{"formula": "potassium metaniobate (KNbO3)", "sg": "Amm2", "case": "neutral niobium vacancy, 30-atom simulation cell, -1% equibiaxial strain parallel to (100)", "xc": "HSE06@PBE", "theoretical gap between filled and empty levels [eV]": 2.694, "net spin moment of the cell [μB]": 1, "largest spin moment on one atom [μB]": 0.237}
{"formula": "Bi4Te2Se", "sg": "R-3m", "xc": "DFT-LDA", "remark": "doubtful: the k-points may have missed a band edge, or a crossing of bands", "theoretical gap between filled and empty levels [eV]": 0.177}